Li2MnSnS4 [I-42m] by PBE -> largest local magnetic moment (spin contribution) 4.156 μ_B
orthorhombic EuSrZr$_{2}$O$_{6}$ [Cmmm, #65] by PBE+U -> largest local magnetic moment (spin contribution) 6.730 μ_B
monoclinic BaCoAlF$_{7}$ [C2/c, #15] by PBE+U -> largest local magnetic moment (spin contribution) 2.780 μ_B
rhombohedral Mn$_{2}$PF [R$\bar{3}$m, #166] by PBEsol -> largest local magnetic moment (spin contribution) 3.683 μ_B
orthorhombic FeTe [Cmme, #67] by HSE06 -> largest local magnetic moment (spin contribution) 3.065 μ_B; vs lab value: FeTe (P4/nmm): ordered moment 2 μB (for Fe, approximate, slightly off-stoichiometric)
monoclinic Cr$_{2}$Cl$_{5}$ [C2/c, #15] by HSE03 -> largest local magnetic moment (spin contribution) 3.754 μ_B
Sb2V4O11 [C2/m] by PBE+U -> largest local magnetic moment (spin contribution) 1.150 μ_B
NiHfO3 [R3c] by PBEsol -> largest local magnetic moment (spin contribution) 1.383 μ_B
orthorhombic YCrO$_{3}$ by RPBE+U (remark: not the ground state) -> largest local magnetic moment (spin contribution) 2.880 μ_B; vs lab value: ordered moment 3 μB (orthorhombic perovskite, for Cr, neutron diffraction)
Ti3VO8 [P-4m2], +1.5% uniaxial strain along [001] by PBE -> largest local magnetic moment (spin contribution) 0.967 μ_B, elastic strain energy 0.745 meV atom⁻¹, longitudinal stress in uniaxial tension (+) or compression (−) 1.465 GPa
VOF [P21/c] by revTPSS -> largest local magnetic moment (spin contribution) 1.863 μ_B
Sr4RuCrO8 [#65] by PBE+U -> largest local magnetic moment (spin contribution) 2.800 μ_B
cubic Nb$_{6}$Fe$_{6}$CuZn$_{16}$ [Fm$\bar{3}$m, #225] by PBE -> largest local magnetic moment (spin contribution) 2.250 μ_B
rhombohedral DyAlO$_{3}$ [R$\bar{3}$c, #167] by HSE06 -> largest local magnetic moment (spin contribution) 4.915 μ_B; vs lab value: DyAlO3 (Pnma): ordered moment 8.2 μB (for Dy, 1.5 K)
trigonal MnZn$_{4}$S$_{5}$ [P3m1, #156], -2.4% biaxial strain in the (11-20) plane, other dimensions held by PBE -> largest local magnetic moment (spin contribution) 4.262 μ_B, elastic strain energy 12.47 meV atom⁻¹, average in-plane stress (σ$_{xx}$ + σ$_{yy}$)/2 (tensile > 0) -4.131 GPa
monoclinic ordered MnSe$_{0.5}$Te$_{0.5}$ [P2/m, #10], -3% uniaxial strain along [001] by PBEsol -> largest local magnetic moment (spin contribution) 4.213 μ_B
monoclinic NbFeAl [Cm, #8] by PBE -> largest local magnetic moment (spin contribution) 1.770 μ_B
orthorhombic MgMnF$_{4}$ [Cmmm, #65], +3% uniaxial strain along [010] by LDA (VWN) -> largest local magnetic moment (spin contribution) 4.411 μ_B
BeMnSeS [Pmm2] by PBEsol (remark: not the ground state) -> largest local magnetic moment (spin contribution) 4.127 μ_B
tetragonal VTaO$_{4}$ [P$\bar{4}$m2, #115], on the lattice of ScTaO4 by r2SCAN -> largest local magnetic moment (spin contribution) 1.866 μ_B
monoclinic Li$_{2}$CoGeO$_{4}$ [P2/m, #10], +2% uniaxial strain along [010] by PBE -> largest local magnetic moment (spin contribution) 2.548 μ_B, elastic strain energy 2.884 meV atom⁻¹, longitudinal stress in uniaxial tension (+) or compression (−) 5.042 GPa
monoclinic LiMoP$_{2}$O$_{8}$ [P2$_{1}$/c, #14] by PBE -> largest local magnetic moment (spin contribution) 0.849 μ_B
SnNiBr$_{4}$, atomically thin sheet by PBE -> largest local magnetic moment (spin contribution) 1.411 μ_B
monoclinic MnNi$_{4}$Zn$_{3}$O$_{8}$ [C2/m, #12] by PBE+U -> largest local magnetic moment (spin contribution) 4.590 μ_B